DFT results

| formula | case | theory | remark | result |
|---|---|---|---|---|
| amorphous InGaZnO_x (In/Ga/Zn molar ratio 2/1/2) | In atom (bonded to 5 O; 4.00 Å from the defect) at an O vacancy (charge +2; the missing O was bonded to 1 In, 1 Ga and 2 Zn; nearest metals Ga at 2.1 Å, Zn at 2.4 Å, In at 2.6 Å, Zn at 2.8 Å and In at 3.1 Å) | r2SCAN meta-GGA | such values missed their lab check, which had only other elements; a learned potential made the glass; includes a lasting rearrangement of the glass | ¹¹⁵In nuclear quadrupole coupling constant (C_Q) 186 MHz; EFG asymmetry parameter η 0.65 |
| amorphous indium zinc oxide with an atomic In:Zn ratio of 1:1 | In atom (with a share of the trapped electrons; neighbours O at 2.16, 2.18, 2.23, 2.24 and 2.25 Å; nearest metal Zn at 2.92 Å; 1.94 Å from the defect) at an O vacancy with one H 3.4 Å away (charge -1; as H on metal; the missing O was bonded to 3 In and 1 Zn; the metals nearest to the vacant site are Zn at 1.6 Å, In at 1.9 Å, In at 1.9 Å, In at 2.8 Å and In at 3.4 Å) | LAK on r2SCAN geometries | such values missed their lab check, which had only other elements; a learned potential made the glass; it may ionize in a larger cell; metals trap two of the electrons, and in HSE06 such forms are almost never as stable as charge +1; the sign means little, as η is near 1 | ¹¹⁵In nuclear quadrupole coupling constant (C_Q) 60 MHz; EFG asymmetry parameter η 0.98 |
| amorphous indium gallium oxide with an atomic In:Ga ratio of 2:1 | In atom (bonded to 6 O; to 5 O without the defect; 3.98 Å from the defect) at interstitial H (charge -1; as H on metal; nearest metals In at 1.9 Å, In at 2.3 Å, Ga at 3.0 Å, Ga at 3.1 Å and In at 3.2 Å) | LAK on r2SCAN geometries | such values missed their lab check, which had only other elements; a learned potential made the glass; usually not the lowest form at this charge; the sign means little, as η is near 1 | ¹¹⁵In nuclear quadrupole coupling constant (C_Q) 119 MHz |
| amorphous InGaZnO_x (In/Ga/Zn molar ratio 3/1/1) | In atom (bonded to 5 O at 2.08 to 2.29 Å), pristine, quenched model 6 | r2SCAN meta-GGA | such values missed their lab check, which had only other elements; a learned potential made the glass | ¹¹⁵In nuclear quadrupole coupling constant (C_Q) -199 MHz; EFG asymmetry parameter η 0.65 |
| InGaZnO4 quenched into the amorphous state at 270 K ps⁻¹ | In atom (bonded to 5 O; to 6 O without the defect; 3.60 Å from the defect) at interstitial H (charge +1; as a hydroxyl; nearest metals Ga at 2.4 Å, Zn at 2.5 Å, Ga at 3.2 Å, Ga at 3.3 Å and In at 3.4 Å) | LAK on r2SCAN geometries | such values missed their lab check, which had only other elements; a learned potential made the glass; the sign means little, as η is near 1 | ¹¹⁵In nuclear quadrupole coupling constant (C_Q) -171 MHz |
| amorphous indium zinc oxide with an atomic In:Zn ratio of 2:1 | In atom (bonded to 5 O at 2.08 to 2.15 Å), pristine, quenched model 7 | r2SCAN meta-GGA | such values missed their lab check, which had only other elements; a learned potential made the glass | ¹¹⁵In nuclear quadrupole coupling constant (C_Q) 205 MHz; EFG asymmetry parameter η 0.46 |
| amorphous In-Ga-Zn oxide (In:Ga:Zn = 5:1:6) | In atom (bonded to 6 O; 3.95 Å from the defect) at an O vacancy holding one H (charge -1; as H on metal; the missing O was bonded to 3 In and 1 Ga; nearest metals In at 2.2 Å, In at 2.6 Å, Ga at 2.7 Å, In at 2.8 Å and In at 3.3 Å) | HSE06 on r2SCAN geometries | such values missed their lab check, which had only other elements; a learned potential made the glass; it may ionize in a larger cell; metals trap two of the electrons, and in HSE06 such forms are almost never as stable as charge +1 | ¹¹⁵In nuclear quadrupole coupling constant (C_Q) -198 MHz |
| amorphous indium zinc oxide with an atomic In:Zn ratio of 5:1 | In atom (bonded to 6 O at 2.10 to 2.47 Å), pristine, quenched model 7 | r2SCAN meta-GGA | such values missed their lab check, which had only other elements; a learned potential made the glass | ¹¹⁵In nuclear quadrupole coupling constant (C_Q) 160 MHz; EFG asymmetry parameter η 0.17 |